Simulation summary

Q: What does DFT (r2SCAN) give for La₃Cu₃Au in Imm2?
A: The electron occupation of the 5d subshell per gold atom is 9.6 and the gold 5d band centre (filled states only, Fermi level at zero) is -5.23 eV.

Task: estimate the r2SCAN+U+rVV10 result for SrAg₂NiCl₈ in P2/m.
Answer: Ni–Cl nearest-neighbor distance 2.37 Å, Ag–Cl nearest-neighbor distance 2.56 Å and Sr–Cl nearest-neighbor distance 2.81 Å

Q: What does r2SCAN+rVV10 give for La₆BiSe₅ in C2/m?
A: The density of states at the Fermi level with spin-orbit coupling is 0.52 per eV per atom.

Task: estimate the DFT (r2SCAN) result for Sc₄Pd₂Cu₃ in C2/m.
Answer: ε_2^inter(0.5 eV) 84, ε_2^inter(0.75 eV) 45, ε_2^inter(1 eV) 23, ε_2^inter(1.25 eV) 18, ε_2^inter(1.5 eV) 16 and ε_2^inter(2 eV) 10

Q: What does r2SCAN+U give for LiMn2SnO6 in P1?
A: The energy separation between the spin-up and spin-down valence band maxima is 1.48 eV and the opposite-spin CBM relative to the overall CBM is 2.06 eV.

Q: What does r2SCAN+rVV10 give for C₁₂H₁₈Au₂CuN₆ in P2₁?
A: The size of the spin moment per copper atom with spin-orbit interaction included is 0.62 μB.

Q: What does DFT (r2SCAN) give for Y3Al4Sn2 in C2/m?
A: The lightness in the CIE L*a*b* color space is 79, the a* (CIELAB colour) is 1, the colour coordinate b* is 5 and the chroma in the CIE L*a*b* colour space is 5.

Task: estimate the DFT (r2SCAN) result for FeNiRhCu in F-43m.
Answer: spectral position of the reflectivity minimum 740 nm and reflectance at the dip 59 %